With HSE06 (relaxed in HSE06), we obtain for interstitial H in amorphous In-Sn-Zn oxide (In:Sn:Zn = 1:1:1) (remark: a learned potential made the glass; the activation energy is too high, to judge by measurements on In-Ga-Zn oxides) a std. dev. over samples of the long-range hopping barrier from the deepest site, charge +1 of 0.19 eV.